DFT results

Sr2Mo2O5 (space group I4/mmm, #139)
functional: r²SCAN
ρ: 6.03 g/cm³
energy relative to the most stable decomposition products: 65 meV atom⁻¹
cohesive energy (E_coh): 5.70 eV atom⁻¹
electronic DOS g(EF): 0.23 per eV per atom

YScZrO5 (space group P31m)
functional: r²SCAN
ρ: 5.01 g/cm³
energy relative to the most stable decomposition products: 10 meV atom⁻¹
cohesive energy (E_coh): 7.34 eV atom⁻¹

SrSnNbN3 (space group Cc, #9)
functional: r²SCAN
ρ: 4.61 g/cm³
energy relative to the most stable decomposition products: 81 meV atom⁻¹
cohesive energy (E_coh): 5.11 eV atom⁻¹

Ca2Ga(CN2)2N (space group Pmmn, #59)
functional: r²SCAN
ρ: 3.05 g/cm³
energy relative to the most stable decomposition products: 210 meV atom⁻¹
cohesive energy (E_coh): 5.36 eV atom⁻¹

Cd2BeO3 (space group Pmc2_1, #26)
functional: r²SCAN
ρ: 7.01 g/cm³
energy relative to the most stable decomposition products: 46 meV atom⁻¹
cohesive energy (E_coh): 4.19 eV atom⁻¹

Ru2InSb5 (space group P2_1, #4)
functional: r²SCAN+rVV10
ρ: 7.85 g/cm³
energy relative to the most stable decomposition products: 54 meV atom⁻¹
cohesive energy (E_coh): 3.97 eV atom⁻¹

CuTiTaO5 (space group P2_1/c, #14)
functional: r²SCAN
ρ: 5.68 g/cm³
cohesive energy (E_coh): 6.49 eV atom⁻¹

MgNb4FeGa18 (space group Cmmm, #65)
functional: r²SCAN
ρ: 7.48 g/cm³
energy relative to the most stable decomposition products: 98 meV atom⁻¹
cohesive energy (E_coh): 3.64 eV atom⁻¹
electronic DOS g(EF): 0.27 per eV per atom

AgZn5C3 (space group Pc)
functional: r²SCAN
ρ: 6.55 g/cm³
energy relative to the most stable decomposition products: 31 meV atom⁻¹
cohesive energy (E_coh): 3.66 eV atom⁻¹
electronic DOS g(EF): 0.13 per eV per atom

BaCaSn2Sb4 (space group P2_1/m, #11)
functional: r²SCAN
ρ: 5.53 g/cm³
energy relative to the most stable decomposition products: 37 meV atom⁻¹
cohesive energy (E_coh): 3.20 eV atom⁻¹
electronic DOS g(EF): 0.16 per eV per atom

LiAgFeNbO5 (space group C2, #5)
functional: r²SCAN
ρ: 5.21 g/cm³
energy relative to the most stable decomposition products: 56 meV atom⁻¹
cohesive energy (E_coh): 5.30 eV atom⁻¹

Cu3Co6Se8 (space group R-3m, #166)
functional: r²SCAN
ρ: 5.98 g/cm³
cohesive energy (E_coh): 3.76 eV atom⁻¹
electronic DOS g(EF): 0.267 per eV per atom

Mn2HfSe4 (space group P2/m, #10)
functional: r²SCAN+rVV10
ρ: 6.53 g/cm³
energy relative to the most stable decomposition products: 3 meV atom⁻¹
cohesive energy (E_coh): 4.68 eV atom⁻¹

Hf3TiN5 (space group Cmcm)
functional: r²SCAN
ρ: 10.43 g/cm³
energy relative to the most stable decomposition products: 133 meV atom⁻¹
cohesive energy (E_coh): 7.06 eV atom⁻¹
electronic DOS g(EF): 0.17 per eV per atom

Cs7LiGe8 (space group Pa-3, #205)
functional: r²SCAN
ρ: 4.03 g/cm³
energy relative to the most stable decomposition products: -10 meV atom⁻¹
cohesive energy (E_coh): 2.68 eV atom⁻¹

MnHf3N3 (space group P4/nmm, #129)
functional: r²SCAN
ρ: 12.54 g/cm³
energy relative to the most stable decomposition products: 48 meV atom⁻¹
cohesive energy (E_coh): 6.84 eV atom⁻¹
electronic DOS g(EF): 0.33 per eV per atom

ScSb3S6 (space group C2/m, #12)
functional: r²SCAN+rVV10
ρ: 4.19 g/cm³
energy relative to the most stable decomposition products: 80 meV atom⁻¹
cohesive energy (E_coh): 3.82 eV atom⁻¹

TlCoF5 (space group C2/c)
functional: r²SCAN+U
ρ: 5.90 g/cm³
energy relative to the most stable decomposition products: 35 meV atom⁻¹

Al2ZrO5 (space group P-1)
functional: r²SCAN
ρ: 4.01 g/cm³
energy relative to the most stable decomposition products: 78 meV atom⁻¹
cohesive energy (E_coh): 6.78 eV atom⁻¹

V2O5 (space group Pnma)
functional: r²SCAN
ρ: 3.36 g/cm³
energy relative to the most stable decomposition products: 12 meV atom⁻¹
cohesive energy (E_coh): 5.80 eV atom⁻¹
measured: V2O5 (Pmmn): cohesive energy = 5.56 eV per atom; V2O5 (shcherbinaite, Pmmn): density = 3.36 g/cm³ (synthetic)

MgRu2O5 (space group C2/m, #12)
functional: r²SCAN
ρ: 6.07 g/cm³
energy relative to the most stable decomposition products: 51 meV atom⁻¹
cohesive energy (E_coh): 5.15 eV atom⁻¹
electronic DOS g(EF): 0.30 per eV per atom

La2Co3Ni7 (space group Pmma, #51)
functional: r²SCAN
ρ: 8.37 g/cm³
energy relative to the most stable decomposition products: 41 meV atom⁻¹
cohesive energy (E_coh): 4.70 eV atom⁻¹
electronic DOS g(EF): 0.66 per eV per atom

YGePo (space group P2_1/m, #11), no spin
functional: r²SCAN
ρ: 7.57 g/cm³
cohesive energy (E_coh): 4.21 eV atom⁻¹
electronic DOS g(EF): 0.561 per eV per atom

ThGeO4 (space group I41/a)
functional: r²SCAN
ρ: 7.99 g/cm³
energy relative to the most stable decomposition products: -8 meV atom⁻¹
cohesive energy (E_coh): 6.54 eV atom⁻¹
measured: density = 7.98 g/cm³ (scheelite (α), directly measured density)

RhAs4 (space group P2_1/c, #14)
functional: r²SCAN+rVV10
ρ: 7.09 g/cm³
energy relative to the most stable decomposition products: 99 meV atom⁻¹
cohesive energy (E_coh): 3.91 eV atom⁻¹
electronic DOS g(EF): 0.19 per eV per atom

Zn3Sb2As4 (space group P2_1/c, #14)
functional: r²SCAN+rVV10
ρ: 5.38 g/cm³
energy relative to the most stable decomposition products: -1 meV atom⁻¹

Sr2Mo2N5 (space group Pmm2, #25)
functional: r²SCAN
ρ: 5.24 g/cm³
cohesive energy (E_coh): 5.20 eV atom⁻¹
electronic DOS g(EF): 0.279 per eV per atom

NaCaNb3W3O18 (space group P-3m1, #164)
functional: r²SCAN
ρ: 5.59 g/cm³
energy relative to the most stable decomposition products: 119 meV atom⁻¹
cohesive energy (E_coh): 6.32 eV atom⁻¹

Sc3Si4Bi3 (space group P2/m, #10)
functional: r²SCAN+rVV10
ρ: 6.35 g/cm³
energy relative to the most stable decomposition products: 67 meV atom⁻¹
cohesive energy (E_coh): 4.42 eV atom⁻¹
electronic DOS g(EF): 0.37 per eV per atom

Tl2Cu4Co2S5 (space group I4/mmm, #139)
functional: r²SCAN
ρ: 6.67 g/cm³
cohesive energy (E_coh): 3.71 eV atom⁻¹
electronic DOS g(EF): 0.221 per eV per atom

Sr2AlGeRu2O10 (space group P2/c, #13)
functional: r²SCAN
ρ: 5.20 g/cm³
energy relative to the most stable decomposition products: 33 meV atom⁻¹
cohesive energy (E_coh): 5.44 eV atom⁻¹

Hf4W14Bi (space group P4/mmm, #123), no spin
functional: r²SCAN
ρ: 16.49 g/cm³
cohesive energy (E_coh): 7.31 eV atom⁻¹
electronic DOS g(EF): 0.40 per eV per atom